DFT results

| crystal | case | theory | remark | result |
|---|---|---|---|---|
| CH3C on the (110) surface of tungsten | - | r²SCAN+rVV10//rev-vdW-DF2 | the same calculation in rev-vdW-DF2 missed its lab check | formation energy (against CH4(g) and H2(g)) 0.41 eV |
| Br⁺ fragment ion production via e⁻ + MnBr(CO) → Mn(CO) + Br⁺ + 2e⁻ in the gas phase | - | ωB97M-V//ωB97X-D3(BJ) | not checked against measurements; a ligand is only loosely held, with no true bond | thermochemical threshold energy at 0 K 14.98 eV |
| monoclinic Ga2O3 | W on the Ga site, at the Ga site with 6 O neighbors (average distance 2.00 Å), spin moment 1 μB in the +2 charge state and 2 μB in the +1 charge state | DFT-r2SCAN | from an extrapolated curve; such barriers missed their lab check, and real ones can be far lower | classical capture barrier from the configuration-coordinate curves (electron capture at charge +2) 0.01 eV; Marcus capture barrier (electron capture at charge +2) 0.01 eV |
| amorphous ternary oxide containing indium and gallium in a mole ratio of 1 to 1 | Ga atom (bonded to 5 O; 2.70 Å from the defect) at interstitial H (charge -1; as a hydroxyl; nearest metals Ga at 2.4 Å, Ga at 2.5 Å, In at 2.7 Å, In at 2.7 Å and Ga at 2.7 Å) | DFT-r2SCAN | not checked against measurements; a learned potential made the glass; metals trap two of the electrons, and in HSE06 such forms are almost never as stable as charge +1; includes a lasting rearrangement of the glass; without the cell's charged background, about 0.2 eV higher per unit of positive charge; with the core hole its sign may differ | initial-state Ga 1s binding-energy shift (relative to its element's mean in the defect-free film) 0.20 eV; initial-state Ga 1s binding-energy shift (relative to the same atom without the defect) 0.11 eV |